Computed values

rocksalt MgO was studied in GGA-PBE, where its electron effective mass equals 0.35 mₑ. SrCAs$_2$ (space group R$\bar{3}$m) was studied in rev-vdW-DF2, where its electron effective mass equals 0.23 mₑ. Within GGA-PBEsol, Al$_4$SbAs$_3$ (space group P$\bar{4}$3m) is found to have an electron effective mass of 0.15 mₑ. Within GGA-PBEsol, antifluorite Li$_2$Te (under uniaxial strain of +2.4% in the [111] direction) is found to have an electron effective mass of 0.35 mₑ. Within AM05, ScBr3 (space group Pm-3m) (remark: doubtful) is found to have an electron effective mass of 0.66 mₑ. When unstrained SiC (zincblende, F-43m) is measured, the electron mass is 0.31 m_e. beta-SiC (under uniaxial strain of -1% in the [110] direction) was studied in WC, where its electron effective mass equals 0.29 mₑ. Within LDA, ScAgSe$_2$ (space group P$\bar{3}$m1) (biaxially strained by +0.75% in the (0001) plane) is found to have an electron effective mass of 0.44 mₑ. Within GGA-PBEsol, layered alpha-LiAlO$_2$ (biaxially strained by +1.6% in the (11$\bar{2}$0) plane) is found to have an electron effective mass of 0.50 mₑ. zinc-blende AlP (space group F-43m) was studied in GGA-PBE, where its electron effective mass equals 0.33 mₑ. In the lab, SnO2 (P42/mnm) at ambient pressure shows an electron mass of 0.3 m_e (density-of-states). Within LDA, rutile SnO$_2$ (at 12 GPa) is found to have an electron effective mass of 0.21 mₑ. Within PBE+D3(BJ), cubic Rb$_2$S is found to have an electron effective mass of 0.34 mₑ. When SiO2 (amorphous) is measured, the electron mass is 0.5 m_e (film, tunnelling effective mass, thermally grown thin oxide, Fowler-Nordheim tunnelling). Within PBE+D3(BJ), α-quartz SiO2 (space group P3121) (-1% biaxial strain in the (0001) plane) is found to have an electron effective mass of 0.50 mₑ. Within GGA-PBEsol, ZnSiN$_2$ (space group R$\bar{3}$m) (biaxially strained by +1.6% in the (0001) plane) (remark: doubtful) is found to have an electron effective mass of 0.43 mₑ. Measurements on unstrained SrO (Fm-3m) find an electron mass of 0.77 m_e (polaron, Hall mobility). rock-salt SrO (space group Fm-3m) (+0.5% biaxial strain in the (111) plane) was studied in GGA-PBEsol, where its electron effective mass equals 0.50 mₑ. HfSiC2 (space group P3m1) (+1.6% biaxial strain in the (0001) plane, other dimensions held) was studied in TASK, where its electron effective mass equals 0.33 mₑ. Measurements on BP (zincblende, F-43m) at ambient pressure find an electron mass of 0.67 m_e (300 K). Within r²SCAN, zincblende BP (at 5 GPa) is found to have an electron effective mass of 0.30 mₑ. InGaN$_2$ (space group P3m1) was studied in GGA-PBEsol, where its electron effective mass equals 0.05 mₑ. NaSbF6 (space group Fm-3m) (+3% uniaxial strain along [111]) was studied in GGA-PBEsol, where its electron effective mass equals 0.88 mₑ. Within revPBE, PbCdSe$_2$ (space group R$\bar{3}$m) is found to have an electron effective mass of 0.20 mₑ. Within GGA-PBE, rocksalt CaTe is found to have an electron effective mass of 0.36 mₑ. Within r²SCAN, cubic BAs (space group F$\bar{4}$3m) (under biaxial strain of +2.4% in the (001) plane, other dimensions fixed) is found to have an electron effective mass of 0.30 mₑ. Li$_2$CN$_2$ (space group I4/mmm) (at 3 GPa) was studied in PW91, where its electron effective mass equals 0.73 mₑ. GaB2N2P (space group P3m1) (on the lattice of AlB2N2P) was studied in r²SCAN+SOC, where its electron effective mass equals 0.41 mₑ. Zn$_2$STe (space group P$\bar{4}$m2) (under biaxial strain of +3.6% in the (001) plane, other dimensions fixed) was studied in GGA-PBEsol, where its electron effective mass equals 0.10 mₑ. Within LDA, SrMg2Sb2 (space group P-3m1) (on the lattice of CaMg2Sb2) is found to have an electron effective mass of 0.29 mₑ. GaAlN$_2$ (space group P3m1) was studied in GGA-PBEsol, where its electron effective mass equals 0.24 mₑ. cubic KCaF$_3$ was studied in r²SCAN, where its electron effective mass equals 0.56 mₑ. hexagonal La2O2S (space group P-3m1) (at 4 GPa) was studied in GGA-PBEsol, where its electron effective mass equals 0.91 mₑ. NaNGeO (space group R3m) was studied in GGA-PBE, where its electron effective mass equals 0.30 mₑ. antifluorite Na$_2$O was studied in GGA-PBE, where its electron effective mass equals 0.32 mₑ. Within GGA-PBEsol, antifluorite Na2S (space group Fm-3m) is found to have an electron effective mass of 0.28 mₑ. Within GGA-PBE, ScAl$_2$N$_3$ (space group P3m1) is found to have an electron effective mass of 1.07 mₑ.